| formula | system | theory | remark | core-level C 1s binding-energy shift (relative to C bonded to 3 H and C in gaseous BuNH2) [eV] |
|---|---|---|---|---|
| dried amorphous SiO2, with strained, exposed Si and 1.4 free OH per nm² | C atom (bonded to 3 H and C) of intact adsorbed BuNH2, coverage 0.69 per nm² | HSE06 ΔSCF on r2SCAN+rVV10 geometries | not checked against measurements; one small patch, and a learned potential made the glass; the surface is metastable, as it has a lower form | -0.15 |